Computed values

Task: estimate the DFT-PBEsol result for the Li<sub>i</sub><sup>0</sup> defect in Rb<sub>2</sub>TcF<sub>6</sub> in P-3m1, no. 164 (27-atom simulation cell) (remark: doubtful: the average over energy may be far from the value at the Fermi level itself, and can even change the other way).
Answer: density of states N(E) averaged over approximately E<sub>F</sub> ± 0.4 eV 0.895 states/eV per atom

Task: estimate the DFT-HSE06 result for the Ge<sub>Si</sub> defect (site 3 of 3) in Ti<sub>3</sub>MoSi<sub>4</sub> in Cmc2<sub>1</sub>, no. 36 (Ge doping level: 12.5%).
Answer: density of states N(E) averaged over approximately E<sub>F</sub> ± 0.4 eV 0.442 states/eV per atom